Simulation summary

compound	space group	system	theory	remark	result
orthorhombic Cd2Zn2SSe3	#38	-	DFT-HSE06	-	cell parameter a 4.109 Å; unit-cell parameter b 8.267 Å; lattice constant c 11.81 Å; ρ 5.170 g/cm³; mean NN distance 2.475 Å
tetragonal LaAs2O4I	#123	-	DFT-r2SCAN	-	formation energy from the elements -1.71 eV per atom
orthorhombic Mg3Ni5PdSb3	#44	-	DFT-PBEsol	-	K_0 121 GPa
AlB2-type TaB2	-	-	HSEsol	-	density of states within about 0.2 eV of the Fermi energy 0.271 states/eV per atom; Fermi-surface average of v_F 10.55 10⁵ m/s
trigonal BeHg2ZnS4	#156	-	DFT-PBEsol	-	θ_D from elastic constants 236.6 K
tetragonal BaNiSn3	#107	-	DFT-r2SCAN	-	ρ_0λ along c 26.19 10⁻¹⁶ Ω m²
PdNi2Al	P4/mmm	-	DFT-HSE06	-	atomic volume 12.7 Å^3/atom
monoclinic MgNi2O3	#12	-	DFT-PBEsol	-	K_0 198 GPa
Li3Ag	Cmmm	-	DFT-HSE06	-	density of states within about 0.2 eV of the Fermi energy 0.347 states/eV per atom; Fermi-surface average of v_F 8.290 10⁵ m/s
tetragonal TiSiO4	#88	same cell size and shape as ZrSiO4	DFT-HSE06	-	calculated smallest direct gap 3.881 eV
Ta2Mo3VC3	P3m1	on the lattice of Ta2Nb3VC3	DFT-r2SCAN	-	mean NN distance 2.145 Å; average distance from the Mo site to its 3 nearest neighbors 2.147 Å
hexagonal Ta2CdC	#194	-	PET-MAD-S 1.6 (machine-learned potential)	-	K_0 177 GPa
beta-WB	Cmcm	+2.4% uniaxial strain along [010], other dimensions held	PET-OMat-S (machine-learned potential)	without LO-TO splitting	highest Γ-point phonon frequency 617 cm⁻¹
monoclinic Cd3ZnSe3Te	#8	-0.75% [100] uniaxial strain	DFT-HSE06	-	cell parameter a 15.95 Å; unit-cell parameter b 4.337 Å; lattice constant c 7.530 Å; ρ 5.512 g/cm³; mean NN distance 2.595 Å; shortest center-to-vertex distance in the Te coordination polyhedron 2.650 Å
orthorhombic LiInSSe	#24	-3% [100] uniaxial strain	PET-MAD-S 1.6 (machine-learned potential)	-	atomic volume 24.3 Å^3/atom
tetragonal Mg3RhCd2	#123	-	DFT-PBEsol	doubtful	lattice constant c 10.19 Å